{"compound": "ZrMo3Te8", "space_group": "Pm, #6", "system": "bismuth replacing tellurium (site 3 of 8), 1 in 16", "method": "LDA", "remark": "doubtful: it includes the strain energy of another functional's geometry", "substitution energy [eV]": 0.59}
{"compound": "WMoSTe3", "space_group": "P-3m1, #164", "system": "antimony replacing tellurium (site 1 of 3), 1 in 18", "method": "MACE-MPA-0 (machine-learned potential)", "remark": "doubtful: it includes the strain energy of another functional's geometry", "substitution energy [eV]": 0.77}
{"compound": "In2AlGaO6", "space_group": "R3", "system": "Cd substituting for Al, 1 in 4", "method": "PET-OMat-S (machine-learned potential)", "substitution energy [eV]": 5.80}
{"compound": "antifluorite Rh2As", "system": "tin replacing arsenic, 1 in 8", "method": "PBEsol", "substitution energy [eV]": 1.08}